mBJ predicts that Mg4Zn4S7Se (P3m1) (-1.5% biaxial strain in the (10-10) plane) has a calculated energy band gap of 3.51 eV.

optB88-vdW predicts that ScIn₂SiTe₂ (C2/c, monoclinic) (P = 1 GPa) has a calculated energy band gap of 0.00 eV.